Simulation summary

r2SCAN meta-GGA predicts that the Σ3 (111)[1-10] symmetric tilt grain boundary in rock-salt ZrN has a shortest N–N interatomic distance of 2.81 Å, a closest N-Zr approach of 2.27 Å and a shortest Zr–Zr interatomic distance of 3.21 Å.

r2SCAN meta-GGA gives the Σ83 (119)[1-10] symmetric tilt grain boundary in rock-salt TiN a shortest N–N interatomic distance of 2.82 Å, a closest N-Ti approach of 1.86 Å and a shortest Ti–Ti interatomic distance of 2.84 Å.